DFT results

At the r2SCANh+SOC level, Sn2Ge2SSe3 (space group Pm) (+1% biaxial strain in the (001) plane) shows a theoretical smallest direct gap of 1.612 eV.